Simulation summary

We ran r2SCAN on an In atom (with a share of the trapped electrons; neighbours O at 2.10, 2.12, 2.15 and 2.28 Å; nearest metal In at 2.87 Å; 1.85 Å from the defect) at an O vacancy (charge 0; the missing O was bonded to 3 In; nearest metals In at 1.5 Å, In at 1.9 Å, In at 2.6 Å, In at 3.0 Å and In at 3.5 Å) in amorphous In-Ga-Zn oxide (In:Ga:Zn = 10:1:1) (remark: not checked against measurements; a learned potential made the glass; with the core hole its sign may differ) and found that its initial-state In 1s core-level binding energy shift relative to the In average in the defect-free film is 0.35 eV and its In 1s binding energy shift in the initial-state approximation, relative to the same atom without the defect is 0.34 eV. When an In atom (bonded to 6 O; 3.27 Å from the defect) at interstitial H (charge -1; as H on metal; nearest metals In at 1.8 Å, In at 1.9 Å, Zn at 3.1 Å, In at 3.3 Å and Ga at 3.3 Å) in amorphous In-Ga-Zn-O (In:Ga:Zn = 4:1:1) is calculated with r2SCAN (remark: not checked against measurements; a learned potential made the glass; usually not the lowest form at this charge; without the cell's charged background, about 0.2 eV higher per unit of positive charge; with the core hole its sign may differ), the initial-state In 1s core-level binding energy shift relative to the In average in the defect-free film is -0.39 eV and the In 1s binding energy shift in the initial-state approximation, relative to the same atom without the defect is 0.03 eV. When an In atom (bonded to 5 O; 2.11 Å from the defect) at an O vacancy (charge +2; the missing O was bonded to 3 In and 1 Ga; nearest metals In at 2.1 Å, Ga at 2.1 Å, In at 2.4 Å, In at 2.7 Å and Ga at 3.1 Å) in indium gallium oxide (amorphous, 2 In per 1 Ga) is calculated with r2SCAN (remark: not checked against measurements; a learned potential made the glass; without the cell's charged background, about 0.2 eV higher per unit of positive charge; with the core hole its sign may differ), the initial-state In 1s core-level binding energy shift relative to the In average in the defect-free film is 0.66 eV and the In 1s binding energy shift in the initial-state approximation, relative to the same atom without the defect is 0.33 eV. When an In atom (bonded to 6 O; to 5 O without the defect; 2.48 Å from the defect) at interstitial H (charge -1; as a hydroxyl; nearest metals Zn at 2.2 Å, Zn at 2.3 Å, In at 2.5 Å, In at 2.6 Å and In at 2.6 Å) in amorphous In-Zn oxide (In:Zn = 1:3) is calculated with r2SCAN (remark: not checked against measurements; a learned potential made the glass; it may ionize in a larger cell; metals trap two of the electrons, and in HSE06 such forms are almost never as stable as charge +1; includes a lasting rearrangement of the glass; without the cell's charged background, about 0.2 eV higher per unit of positive charge; with the core hole its sign may differ), the initial-state In 1s core-level binding energy shift relative to the In average in the defect-free film is 0.09 eV and the In 1s binding energy shift in the initial-state approximation, relative to the same atom without the defect is -0.20 eV.